Calculated properties

Within DFT (r2SCAN), the recoil ejection of HCl from the surface of α-quartz SiO2(0001) + 7.0 HCl nm⁻² (added to the bare, siloxane-closed surface) (0 K, 1.44 nm² cell, kick of HCl as one unit along the outward surface normal, not covalently bound, Cl outermost) is found to have a Cl-H interatomic distance within the group, before the kick of 1.30 Å, a H-Cl distance at its nearest contact with the surface (before the kick) of 2.27 Å, a group Bader charge q_Bader before recoil of 0.00 e and a pre-kick Bader charge of the kicked Cl of -0.39 e.